Simulation summary

Q: What does mBEEF give for the (11-20) surface of NiAl5 (P-3m1) (8.4 Å film)?
A: The work function φ is 4.15 eV.